* AlPSeZn (R3m): r²SCAN (remark: signs depend on the cell's orientation) ionic part of the EO coefficient r33 0.36 pm/V, ionic part of the EO coefficient r22 -0.08 pm/V, ionic part of the EO coefficient r51 -0.01 pm/V, ionic part of the EO coefficient r13 -0.05 pm/V
* Ir2Si2Sm (I4/mmm): r²SCAN rms atomic displacement of samarium per Cartesian direction at 298 K 0.067 Å, rms atomic displacement of iridium per Cartesian direction at 298 K 0.055 Å, rms atomic displacement of silicon per Cartesian direction at 298 K 0.062 Å